Calculated properties

Compound, System, Functional, Remark, Result
a Si dangling bond (backed by two Si and one Ge) near the interface of HfO2/SiO2 on Si0.75Ge0.25(001) strained to Si, "0.4 Å into the Si0.75Ge0.25 from interface 1, the upper (001) face of Si0.75Ge0.25 against SiO2, total charge -1, reaction: Si-H → H in one of that atom's back bonds", HISS, one path at one site in one model; the bonds that change differ from those named; the same calculation in HSE06 missed its lab check, reverse barrier 0.37 eV
layered hexagonal (held flat) AlN with Mg on 12.5% of the cation sites and compensating vacancies on 4.17% of the N sites, "stress-free, one quasi-random Al42Mg6N46 cell", PBEsol, not checked against measurements, lattice constant a 3.343 Å; lattice constant c 4.162 Å
"Si0.5Ge0.5(100), with OH on each dimer's Si and H on its Ge, on alternate sides of the row", "gain peak (mostly the antisymmetric deformation of CH3 bonded to N; the lower in wavenumber of 2 such) in the infrared difference spectrum (after less before, reacting groups only, field normal to the surface, 20 cm-1 line width) of the step O-H* + Hf(NMe2)4 → O-Hf(NMe2)3* + HNMe2, 1.2 nm² cell", r2SCAN+rVV10, one random arrangement of the alloy; the product may have lower forms, harmonic wavenumber 1448 cm-1
a free-standing (110) film of 6 cation layers cut from tetragonal (P42/nmc) Hf0.5Zr0.5O2, "indexed on a 3.6 × 3.6 × 5.2 Å cell, Hf and Zr in alternate planes, with 1 × (O replaced by 2 Cl) on each face per 26 Å² cell", r2SCAN+rVV10, "not checked against measurements; the film left that phase as it relaxed, and what it became depends on the search", mean bond length of O bound to 3 cations (at the face with the higher vacuum level) 2.10 Å; mean Bader charge of O bound to 3 cations (at the face with the higher vacuum level) -1.31 e; mean bond length of O bound to 4 cations (at the face with the higher vacuum level) 2.24 Å; mean Bader charge of O bound to 4 cations (at the face with the higher vacuum level) -1.38 e